[DFT-HSE06] thortveitite-type Ge₂O₇Sc₂ (C2/m), nickel at the germanium position (Ni_Ge), 1 of 8 replaced: theoretical largest E_g near the Fermi energy = 2.543 eV, theoretical energy of the lowest unoccupied state relative to the highest occupied state = 2.543 eV, total magnetization of the cell = 4 Bohr magnetons, largest on-site spin moment = 2.092 Bohr magnetons
[r2SCAN+rVV10] BiLiO₃ (R3c), tungsten at the bismuth position (W_Bi), 1 of 8 replaced: theoretical largest E_g near the Fermi energy = 1.142 eV, theoretical energy of the lowest unoccupied state relative to the highest occupied state = 0.000 eV [experiment: undoped BiLiO3 (Pccn): optical gap = 1.63 eV (diffuse reflectance)]